Calculated properties

W3Mo3Ni2 (P4mm) / MACE-MPA-0 (machine-learned potential) / bulk modulus 279 GPa
Cd3N2 (R-3c) / PET-OMat-S (machine-learned potential) / formation energy 0.5 eV per atom; vs experimental value: Cd3N2 (Ia-3): formation enthalpy = 162 kJ/mol, or 0.336 eV/atom (298 K)
Ga2PAs (Cm), (010) biaxial strain, ε = +1% / HISS / theoretical band gap 2.2 eV; vs experimental value: unstrained GaP0.5As0.5 (alloy, F-43m): band gap = 2.05 eV
Zr3Pd5 (P4/mmm) / PBEsol / elastic constant C33 281.0 GPa / elastic constant C44 51.70 GPa / Poisson's ratio (Hill average) 0.365 / longitudinal speed of sound in a polycrystal 4.884 km/s / transverse speed of sound in a polycrystal 2.250 km/s / elastic Debye temperature 292.8 K